Ca2TeS (P63/mmc)
functional: r2SCAN+rVV10
first-order pressure coefficient of the electronic gap: -61.2 meV/GPa
calculated dE_g/d ln V: 3.11 eV
calculated logarithmic volume derivative of the minimum direct bandgap: 1.74 eV
bulk modulus B: 50.8 GPa

ilmenite-type LiAsO3
functional: r2SCAN
first-order pressure coefficient of the electronic gap: 55.8 meV/GPa
calculated dE_g/d ln V: -4.96 eV
calculated logarithmic volume derivative of the minimum direct bandgap: -5.02 eV
bulk modulus B: 88.8 GPa

SrCuVO4(OH) (P212121)
functional: r2SCAN
first-order pressure coefficient of the electronic gap: -68.6 meV/GPa
calculated dE_g/d ln V: 4.86 eV
calculated logarithmic volume derivative of the minimum direct bandgap: 4.86 eV
d ln M/d ln V: 0.12
bulk modulus B: 70.8 GPa

AgSb(PO4)2 (P-3)
functional: r2SCAN
first-order pressure coefficient of the electronic gap: -31.4 meV/GPa
calculated dE_g/d ln V: 1.07 eV
calculated logarithmic volume derivative of the minimum direct bandgap: 1.07 eV
bulk modulus B: 33.9 GPa

Ba2SrZr2O7 (I4/mmm)
functional: r2SCAN
first-order pressure coefficient of the electronic gap: 15.6 meV/GPa
calculated dE_g/d ln V: -2.04 eV
calculated logarithmic volume derivative of the minimum direct bandgap: -0.84 eV
bulk modulus B: 131 GPa

α-ZrI2
functional: r2SCAN+rVV10
first-order pressure coefficient of the electronic gap: -38.7 meV/GPa
calculated dE_g/d ln V: 0.89 eV
calculated logarithmic volume derivative of the minimum direct bandgap: 0.94 eV
bulk modulus B: 23.1 GPa

CaGa2Se2S2 (Cccm)
functional: r2SCAN
first-order pressure coefficient of the electronic gap: -7.7 meV/GPa
calculated dE_g/d ln V: 0.29 eV
calculated logarithmic volume derivative of the minimum direct bandgap: -0.01 eV
bulk modulus B: 37.6 GPa

Sr3V2H2O5 (Immm)
functional: r2SCAN
first-order pressure coefficient of the electronic gap: -16.4 meV/GPa
calculated dE_g/d ln V: 2.00 eV
calculated logarithmic volume derivative of the minimum direct bandgap: 1.41 eV
d ln M/d ln V: 0.33
bulk modulus B: 122 GPa

Cu2(PO4)F (C2/c)
functional: r2SCAN
first-order pressure coefficient of the electronic gap: -6.0 meV/GPa
calculated dE_g/d ln V: 0.77 eV
calculated logarithmic volume derivative of the minimum direct bandgap: 0.87 eV
d ln M/d ln V: 0.02
bulk modulus B: 130 GPa

K2Mn(SO4)F3 (P21/c)
functional: r2SCAN+U
first-order pressure coefficient of the electronic gap: -5.6 meV/GPa
calculated dE_g/d ln V: 0.19 eV
calculated logarithmic volume derivative of the minimum direct bandgap: 0.26 eV
d ln M/d ln V: 0.08
bulk modulus B: 33.0 GPa

PtSbP (P213)
functional: r2SCAN
first-order pressure coefficient of the electronic gap: 29.2 meV/GPa
calculated dE_g/d ln V: -4.29 eV
calculated logarithmic volume derivative of the minimum direct bandgap: -1.87 eV
bulk modulus B: 147 GPa

Tl3VO4 (Imm2)
functional: r2SCAN
first-order pressure coefficient of the electronic gap: -156 meV/GPa
calculated dE_g/d ln V: 4.04 eV
calculated logarithmic volume derivative of the minimum direct bandgap: 2.98 eV
bulk modulus B: 25.8 GPa